crystal; symmetry; case; lab value; method; bulk modulus [GPa]
Al₂BaIn₂O₇; P6₃/m; P = 4.5 GPa; -; MACE-MPA-0 (machine-learned potential); 142
Ag₄Cu₃Pd; C2/m; -; -; EAM (force field); 124
CdPSSc; R3m; fixed CdInPS cell; -; r2SCAN; 64
FeCo2Ni9; P4/mmm; -; -; EAM (force field); 174
AlCu₂InO₄; P2/m; -; -; PBEsol; 155
Cd3BeS3Se; P4/mmm; -; -; PBEsol; 86
CdPtSn; F-43m; -; -; HSE06; 106
ZrSn2S6; P-3m1; -; -; r2SCAN+D3(BJ); 37
chalcopyrite silver indium diselenide; -; -; bulk modulus 42 GPa (chalcopyrite); r2SCAN; 51
Hg₂SeTe₂Zn; P3m1; -; -; PBEsol; 46
Hg₃S₂Se₄Zn₃; P3m1; -; -; PBEsol; 60
SnGe2Si13; P-42m; -; -; r2SCAN; 89